With r2SCAN-D4//ωB97X-D3(BJ), we obtain for the gas-phase dissociative electron attachment e⁻ + PO2I → PO2 + I⁻ (remark: not checked against measurements) a thermochemical threshold at 0 K of -0.83 eV. Calculations on the appearance of F⁺ from gaseous C$_2$F$_3$ under electron impact (co-products: CF$_2$C + 2 e⁻) (parent molecule: trifluorovinyl radical) with ωB97M-V//ωB97X-D3(BJ) (remark: not checked against measurements) yield a thermochemical threshold at 0 K of 21.85 eV. Calculations on the gas-phase dissociative electron attachment e⁻ + TaHF → TaH + F⁻ with ωB97M-V//ωB97X-D3(BJ) (remark: not checked against measurements; includes a large, rough spin-orbit shift; a ground state's spin is unsure) yield a thermochemical threshold at 0 K of 2.93 eV. Calculations on the gas-phase dissociative ionization e⁻ + InH2(OiPr) → InH(OiPr)⁺ + H + 2 e⁻ with PBE0-D3(BJ)//ωB97X-D3(BJ) (remark: not checked against measurements) yield a thermochemical threshold at 0 K of 9.51 eV.